Simulation summary

r²SCAN+U+rVV10 gives Cs2NaMoCl6 double perovskite in Fm-3m, cubic a magnetic moment of 0.0 μB per atom.

r2SCAN predicts that Zr3BN in Cmcm has a magnetic moment of 0.0 μB per atom.